With r2SCAN, we obtain for the (001) surface of Ga2Al5N7 (space group C2/m) (12.8 Å film) an ionization potential of 5.30 eV.
With WC, we obtain for the (010) surface of MgHgS2 (space group Cm) (3.8 Å film) an ionization potential of 5.77 eV.
Calculations on a neutral vanadium-on-iodine antisite defect (next to 1 Cd and 2 V) in a sheet of CdVI4 (36-atom cell) with r2SCAN (remark: doubtful: the run may have ended in a false, metastable or unconverged electronic or spin state) yield an ionization potential of 4.93 eV.
Calculations on the (111) surface of Cs2UBr6 (cesium hexabromouranate(IV)) (space group Fm-3m) (6.4 Å film) with PBEsol yield an ionization potential of 4.06 eV.
Calculations on an AuBa2Sb(110) slab (space group Fm-3m) (11.5 Å film) with r2SCAN yield an ionization potential of 3.15 eV.
With PBEsol, we obtain for the (100) surface of MgGa2GeN4 (space group I-42m) (11.4 Å film) an ionization potential of 5.95 eV.
With rVV10, we obtain for a two-dimensional structure of Sb6Se4Te5 (space group C2/m) (2 layers) an ionization potential of 5.05 eV.
With r2SCAN, we obtain for the (10-11) surface of LaLuO3 (space group R-3) (9.6 Å film) an ionization potential of 3.98 eV.
Calculations on a Cu2CaS2(11-20) slab (space group P-3m1) (7.7 Å film) with r2SCAN yield an ionization potential of 3.99 eV.
Calculations on a VMgO3(110) slab (space group Cmcm) (18.6 Å film) with LDA yield an ionization potential of 4.10 eV.
With r2SCAN+D4, we obtain for an AlGa2BAs4(11-20) slab (space group R3m) (3.9 Å film) an ionization potential of 5.67 eV.
Calculations on a two-dimensional structure of PdTeO3 (space group P21/m) (2 layers) with r2SCAN+rVV10 yield an ionization potential of 4.69 eV.
With optB88-vdW, we obtain for an AlGa4N3P2(100) slab (space group C2) (7.7 Å film) (remark: doubtful: the cells may differ in a second way, such as a distortion that only some of them made, so their differences needn't come from the stated change) an ionization potential of 5.56 eV.
With HSE06, we obtain for a Cu2AgPSe4(100) slab (space group I-42m) (5.7 Å film) an ionization potential of 5.91 eV.
With HSE06+D3(BJ), we obtain for a sheet of HfSSe (space group P21/m) (1 layer) an ionization potential of 6.37 eV.
Calculations on a two-dimensional structure of CoCl3 (cobalt(III) chloride) (space group R-3) (1 layer) with HSE06 yield an ionization potential of 8.30 eV.
With HSE06, we obtain for the (0001) surface of Ho2O3 (space group P-3m1) (11.5 Å film) (remark: not the ground state) an ionization potential of 7.21 eV.
Calculations on an Al2GaP3(010) slab (space group Cmc21) (10.0 Å film) with r2SCAN yield an ionization potential of 5.75 eV.
With WC, we obtain for a BeHgMgS3(11-20) slab (space group P3m1) (5.8 Å film) an ionization potential of 5.86 eV.
With PBEsol, we obtain for a Cu3YP2(11-20) slab (space group P-3m1) (3.9 Å film) an ionization potential of 4.30 eV.
With HSE06, we obtain for a SnIn2Br2I2(001) slab (space group C2/m) (15.0 Å film) an ionization potential of 5.05 eV.
With HSE06, we obtain for a Zn2CdMgO4(100) slab (space group I-4m2) (8.8 Å film) an ionization potential of 5.27 eV.
With N12, we obtain for a HgCd2S3(100) slab (space group Cmc21) (12.4 Å film) an ionization potential of 5.71 eV.
With WC, we obtain for a two-dimensional structure of Bi2SSe2 (remark: doubtful) an ionization potential of 6.23 eV.